[DFT (r2SCAN)] Cu7Zn4Al (P-1): states at the Fermi level = 0.26 per eV per atom
[DFT (r2SCAN)] Fe₂MoSi (P4/mmm): states at the Fermi level = 0.25 per eV per atom
[DFT (r2SCAN)] Pt₅Sn (R32): states at the Fermi level = 0.69 per eV per atom
[DFT (r2SCAN)] Ta₄GaC₃ (P6₃/mmc): states at the Fermi level = 0.30 per eV per atom
[DFT (r2SCAN)] LaPt₃Au₉ (C2/m): states at the Fermi level = 0.26 per eV per atom
[DFT (r2SCAN)] La5ZnPb3 (P63/mcm): states at the Fermi level = 0.77 per eV per atom
[DFT (r2SCAN)] Li₂PaWO₆ (P1̄): states at the Fermi level = 0.054 per eV per atom
[DFT (r2SCAN)] ScHf2Fe (Cmcm): states at the Fermi level = 0.95 per eV per atom
[DFT (r2SCAN)] MgHf₂Ga₉ (P4/mmm): states at the Fermi level = 0.39 per eV per atom
[DFT (r2SCAN)] Dy3Ru2Ge3 (Cmcm): states at the Fermi level = 0.39 per eV per atom
[DFT (r2SCAN)] Sc₈As₄PS₃ (R3̄m): states at the Fermi level = 0.33 per eV per atom
[DFT (r2SCAN)] Nb₄NiB (P4/mcc): states at the Fermi level = 0.54 per eV per atom